First-principles data

With DFT-PBEsol, we obtain for monoclinic Y₂LuScO₆ (yttrium lutetium scandium oxide) [P2₁/c, monoclinic] a formation energy per atom of -3.6 eV/atom. With AM05, we obtain for orthorhombic Y₂Te₃ (yttrium(III) telluride) [Fddd, orthorhombic] (remark: doubtful: it includes the strain energy of another functional's geometry) a formation energy per atom of -1.4 eV/atom. With SevenNet-l3i5 (machine-learned potential), we obtain for Mg5Zn2O7 [Immm] a formation energy per atom of -2.3 eV/atom. Calculations on hexagonal Sc₂Co₃Ga intermetallic [P6₃/mmc, hexagonal] with DFT (r2SCAN) (remark: doubtful: the cells may be in different spin or electronic states, so their differences needn't come from the stated change) yield a formation energy per atom of -0.3 eV/atom.